{"compound": "cryolite-type Na3ScCl6", "system": "(010) facet, 7.2 Å film", "method": "PBE", "electron affinity [eV]": 3.37}
{"compound": "TiPdSi2", "space_group": "Pmn21", "system": "(010) surface, 11.8 Å film", "method": "PBE", "surface energy [J/m²]": 0.75}
{"compound": "K2Ga3", "space_group": "I4/mmm", "system": "Hg substituting for Ga (4-fold site), 16.7% Hg", "method": "LDA", "lattice constant a [Å]": 6.067, "lattice constant c [Å]": 14.15, "mean distance from the doped site to its 4 nearest neighbours [Å]": 2.802, "change in volume per atom [%]": 2.656}
{"compound": "2H-GaAs", "system": "neutral As vacancy, 36-atom cell, As-rich", "method": "PBEsol", "formation energy [eV]": 3.06}
{"compound": "MoPtNi", "space_group": "Imm2, no. 44", "system": "(100) facet, 6.7 Å film", "method": "PET-OMat-S (machine-learned potential)", "surface energy [J/m²]": 2.51}
{"compound": "Ga3PAs2", "space_group": "P3m1", "system": "neutral As vacancy (site 1 of 4), 36-atom cell, from the pure elements", "method": "MS2", "remark": "doubtful: it includes the strain energy of another functional's geometry", "formation energy [eV]": 3.53}
{"compound": "RuCo", "space_group": "R-3m, no. 166", "system": "(11-20) facet, 3.9 Å film", "method": "PBEsol", "remark": "not the ground state", "mean distance to the nearest neighbour [Å]": 2.390, "distance between the film's outermost nuclei [Å]": 2.407, "shortest distance between two atoms [Å]": 2.277}
{"compound": "Al2S3", "space_group": "R-3c, no. 167", "system": "neutral S antisite on the Al site, 30-atom cell", "method": "PBEsol", "net spin moment of the cell [μB]": 1, "largest spin moment on one atom [μB]": 0.224}
{"compound": "MgCd3S2Se2", "space_group": "Cm, no. 8", "system": "(010) facet, 8.4 Å film", "method": "PBEsol", "mean distance to the nearest neighbour [Å]": 2.481, "distance between the film's outermost nuclei [Å]": 6.917, "shortest distance between two atoms [Å]": 2.380}
{"compound": "ordered In0.25Al0.75P", "space_group": "P3m1, no. 156", "method": "PBE", "volume [Å³ per atom]": 22.2}
{"compound": "Na3PS4", "system": "thin film exposing the (001) face, about 14 Å thick (on the ordered crystal's own axes)", "method": "HSE06@PBE", "ionization energy [eV]": 6.46}
{"compound": "MoCr2Ge6", "space_group": "C222, no. 21", "system": "(001) facet, 13.4 Å film", "method": "r2SCAN", "remark": "doubtful", "calculated band gap [eV]": 0.00}